With GGA-PBEsol, we obtain for a (110) slab of Ac (about 10 Å thick, with Y for the outermost Ac) an average DOS within approximately ±0.2 eV of the Fermi level of 1.878 states/eV per atom. With GGA-PBE, we obtain for a (001) slab of NiGe (about 9 Å thick, with Al for the outermost Ge) (remark: doubtful) an average DOS within approximately ±0.2 eV of the Fermi level of 0.419 states/eV per atom.